First-principles data

Q: What does BLYP give for K3Cr2P3S12 (P21/c) (remark: it relaxed far from the starting structure; in its own antiferromagnetic order)?
A: The total magnetic moment per atom is 0.0 μB/atom.

Q: What does r2SCAN-L give for CsCl-type TiFe?
A: The total magnetic moment per atom is 0.0 μB/atom.

Q: What does revPBE+D3 give for L12 ScRh3?
A: The total magnetic moment per atom is 0.0 μB/atom.

Task: estimate the DFT-PBE result for L12 Zr3Al.
Answer: total magnetic moment per atom 0.0 μB/atom

Q: What does PBE+D3 give for pyrite-type manganese ditelluride (remark: D3 may have made this false; in its own antiferromagnetic order)?
A: The total magnetic moment per atom is 0.0 μB/atom.

Task: estimate the DFT-HSE06 result for Ti3SiC2 (P63/mmc).
Answer: total magnetic moment per atom 0.0 μB/atom

Task: estimate the vdW-DF3-opt2 result for V2GeC (P63/mmc).
Answer: total magnetic moment per atom 0.0 μB/atom

Task: estimate the revPBE result for rutile CrO2 (P42/mnm).
Answer: total magnetic moment per atom 0.7 μB/atom
In the lab, it shows a saturation moment per atom of 0.67 μB (rutile, magnetization).